2-ML-thick Co film grown pseudomorphically on Cu(111)
functional: PBEsol
remark: the added element's arrangement is assumed
work function: 5.04 eV